Computed values

Calculations on substitutional cadmium in Si (charge -1, spin 1/2, about Cs symmetry, nucleus: Si with 4 Si at 2.36 Å, 3.72 Å from the atom with the most spin, mean of 2 alike) with HSE06 (remark: sensitive to the k-mesh; the isotropic part lacks core polarization) yield a ²⁹Si A-tensor principal component of least magnitude of -16.2 MHz, an intermediate-magnitude principal value of the ²⁹Si hyperfine tensor of -16.9 MHz and a ²⁹Si A-tensor eigenvalue of greatest magnitude of -30.9 MHz.